Relaxed structures from a DFT study of the aqueous cleavage of the Si-Ge bond of SiH2(GeH3)-GeH3 (a cluster model of SiGe) by water; no further explicit waters

They can include metastable forms and fragments. Learned potentials proposed many of the starting structures.

The reactants' complex (2 Ge, 10 H, 1 O and 1 Si atoms, singlet), relaxed in B3LYP-D4 in a continuum of water:
14
pbc="F F F"
Ge 0.496 -0.486 -1.903
Si -0.021 1.536 -0.739
Ge -0.092 1.185 1.624
O -0.426 -2.779 1.256
H 1.844 -1.059 -1.42
H 0.584 -0.255 -3.427
H -0.595 -1.549 -1.645
H 1.011 2.562 -1.053
H -1.335 2.057 -1.204
H -0.36 2.502 2.382
H -1.216 0.19 1.987
H 1.244 0.6 2.124
H -0.492 -2.557 0.313
H -0.639 -1.947 1.706

The products' complex (2 Ge, 10 H, 1 O and 1 Si atoms, singlet), relaxed in B3LYP-D4 in a continuum of water:
14
pbc="F F F"
Ge 0.138 -1.9 -0.823
Si -0.182 -1.283 1.466
Ge 0.361 2.429 -0.74
O -1.453 -0.223 1.665
H 1.267 -2.947 -0.938
H -1.149 -2.518 -1.411
H 0.523 -0.685 -1.69
H 1.075 -0.704 2.013
H -0.551 -2.465 2.281
H 1.276 1.658 0.226
H 0.374 3.926 -0.38
H 0.853 2.238 -2.184
H -1.076 1.887 -0.615
H -1.456 0.587 1.129
